With rev-vdW-DF2, we obtain for the band of the symmetric Rh-O stretch of O bonded to three Rh (one mode per cell) at the reacting site after the step OMe* → O* + CH3* (earlier: OMe is adsorbed alone) on clean Rh(111) (cell area 1.0 nm²) (remark: such values missed their lab check in r2SCAN+rVV10; the product may have lower forms) a vibrational frequency in the harmonic approximation of 521 1/cm.
Calculations on a complex of the oxygen interstitial and a missing lanthanum atom in tetragonal LaSi₂ (I4₁/amd) with DFT (r2SCAN) (remark: not checked against measurements; probably only metastable against splitting into two defects) yield a formation energy relative to the most stable O site in the extreme La-rich limit, where a native defect has zero formation energy of 2.71 eV, a formation energy relative to the most stable O site in the extreme Si-rich limit, where a native defect has zero formation energy of 0.29 eV and a formation energy relative to the most stable O site, at the midpoint of the chemical potential range of 1.45 eV.
Calculations on Mn migration by the vacancy mechanism in VN (P-6m2) (on N's site, paired with a vacancy of N) with DFT (r2SCAN) yield a Bader charge on Mn in the most stable configuration of -0.73 e, a magnetic moment of Mn in the lowest-energy state of 0.13 μ_B, a ground-state relaxation volume of 8.8 Å^3, a d_min(Mn-N) in the lowest-energy configuration of 1.99 Å and a d_min(Mn-V) in the lowest-energy configuration of 2.04 Å.
With DFT (PBEsol), we obtain for adsorbed Cl* on the (111) facet of cubic Co (Fm-3m) (unreconstructed stepped (332) surface with 11.3 Å wide terraces separated by close-packed, {111}-microfaceted B steps, one Cl every 7.3 Å along the step direction) (remark: the same calculation in r2SCAN+rVV10 missed its lab check) an E_terrace − E_step (total energies at the most stable site of each kind, positive if the step is preferred) of 0.28 eV, a shift in step-edge energy per unit length for terrace-to-step transfer of chlorine of -38 meV/Å, a log10 of the step-to-terrace site occupancy ratio (most stable site of each, dilute Boltzmann estimate at 25 °C) of 4.7, a log10 of the step-to-terrace site occupancy ratio (most stable site of each, dilute Boltzmann estimate at 200 °C) of 2.9 and a log10 of the step-to-terrace site occupancy ratio (most stable site of each, dilute Boltzmann estimate at 400 °C) of 2.1.
With DFT (r2SCAN), we obtain for an O atom (bonded to 2 In and 1 Ga; 2.87 Å from the defect) at an O vacancy holding two H (charge 0; as two H on metals; the missing O was bonded to 4 In; nearest metals In at 2.1 Å, In at 2.2 Å, In at 2.3 Å, In at 2.4 Å and Ga at 3.2 Å) in a-InGaZnO (In:Ga:Zn = 4:1:1) (remark: such values missed their lab check; a learned potential made the glass) a C_Q(¹⁷O) of 5.83 MHz and an EFG asymmetry parameter η of 0.24.
With harmonic transition-state theory on rev-vdW-DF2, we obtain for the reaction Ir(CH2CHCH2)(CO)3* → Ir(CO)3* + CH2CHCH2* on Ir(111) precovered with 5.6 CO per nm² (1.61 nm² cell) (remark: this method missed its lab check on clean surfaces' barriers; the barrier may be far too high, as the path may not begin at the reactant's lowest pose; may be too fast, as any rise to the separated fragments isn't counted) a log10 of the reactive sticking probability at 300 °C, assuming no blocking by the layer of 0.0.
With DFT (PBEsol), we obtain for the band of the Si-O stretch of OH bonded to Si (mixed with the motion of the slab's own bonds; bend of CH bonded to two C and Ir; one mode per cell) at the reacting site after the step O-H* + Ir(MeCp)(chd) → O-Ir(chd)* + MeCpH (chd = 1,3-cyclohexadiene) on hydroxylated (101) face of α-cristobalite SiO₂ with 4.9 OH nm⁻² present as single silanols (cell area 1.6 nm²) (remark: not checked against measurements; the product may have lower forms) an integrated IR absorption intensity per cell, polarised along the surface normal of 12 km/mol.
With DFT (r2SCAN), we obtain for a Ga atom (bonded to 4 O; to 5 O without the defect; 2.28 Å from the defect) at an O vacancy (charge +2; the missing O was bonded to 1 In, 1 Ga and 2 Zn; nearest metals Zn at 2.2 Å, Ga at 2.3 Å, Zn at 2.4 Å, In at 2.6 Å and Zn at 3.4 Å) in a-InGaZnO (In:Ga:Zn = 2:1:3) (remark: such values missed their lab check; a learned potential made the glass) a ⁷¹Ga quadrupole coupling constant (C_Q) of 17.6 MHz and an EFG asymmetry parameter η of 0.84.